| formula | space group | case | theory | remark | result | experiment |
|---|---|---|---|---|---|---|
| ThIrSi3 | I4mm | - | HSEsol | - | calculated energy band gap 0.00 eV | band gap = 0 eV (tI10, a metal, no gap) |
| RbK3Cu2As2 | Pm | neutral arsenic vacancy (8-fold site), 32-atom simulation cell | r²SCAN | doubtful: a label or description may not fit the structure that was computed | average outward relaxation of the first-neighbor shell around the defect -0.087 Å; largest displacement of a host atom 0.476 Å | - |
| Ca2Ti3PbO10 | P-1 | - | GGA-PBEsol | - | average distance from Pb to its 4 nearest neighbors 2.137 Å | - |
| HfSnS4 | P-3m1 | - | ωB97X | - | calculated maximum bandgap in the neighbourhood of the Fermi energy 6.463 eV; calculated E_LUMO − E_HOMO 6.463 eV | - |
| InGa7P6Sb2 | Pm | neutral In-on-Sb antisite (next to 3 Ga and 1 In), 32-atom cell | HSE | - | calculated E_LUMO − E_HOMO 0.000 eV | - |
| La3Ag2Al4 | - | (001) film, about 8 Å thick (on the ordered crystal's own axes), with Zn for the outermost Al | HSE | - | calculated energy band gap 0.00 eV | - |
| vanadium trichloride (VCl3) | P-31m | - | GGA-PBEsol | - | density of electronic states g(E) within roughly 0.2 eV on either side of the Fermi level 1.048 states/eV per atom; degree of spin polarisation around EF 100 %; largest local magnetic moment (spin contribution) 1.825 μ_B | - |
| CaRuCoSi2 | I-4m2 | neutral Co interstitial, 25-atom cell, from the pure elements | GGA-PBEsol | - | E_f 1.60 eV | - |